DFT results

Within r²SCAN, monoclinic copper(II) niobate in P2₁/c (remark: without LO-TO splitting) is found to have an ω_max(Γ) of 866 cm-1.
MnCa₂GeO₆ in P2₁/c (300 K) was studied in r2SCAN+U, where its median free path of the heat carriers equals 34 nm, its median speed of heat-carrying phonons equals 4.4 km/s and its median relaxation time of heat-carrying phonons equals 7.9 ps.